First-principles data

Compound; Case; Theory; Remark; Peak cross-section of the O K-edge absorption (1st of 2 peaks) [Mb]; Peak cross-section of the O K-edge absorption (2nd of 2 peaks) [Mb]
amorphous InGaZnO4 cooled from the melt at 3 K/ps; "O atom (neighbours Ga at 1.88 Å (which has 4 O), Ga at 1.92 Å (3 O), Zn at 1.98 Å (4 O), Zn at 2.19 Å (4 O); 2.12 Å from the defect) at an O vacancy (charge 0; the missing O was bonded to 1 In, 1 Ga and 1 Zn; nearest metals Ga at 1.5 Å, Zn at 1.8 Å, In at 1.8 Å, In at 3.4 Å and Zn at 3.4 Å), 1 eV smearing, energy calibration from the experimental ZnO peak position"; LAK with a full core hole on r²SCAN geometries; "not checked against measurements; a learned potential made the glass"; 1.04; 0.66